crystal & space group & system & functional & magnetic moment [μB/atom] & lab value \\
\hline
Ni$_{13}$Y$_3$B$_2$ & P6/mmm, #191 & at 4.5 GPa & DFT (r2SCAN) & 0.09 & Ni13Y3B2 (phase not stated) at ambient pressure: saturation moment per atom = 0.0139 μB (5 K, in 5 T, weak ferromagnetism) \\
CrBi2SnO6 & R3 & - & DFT (PBE) & 0.33 & - \\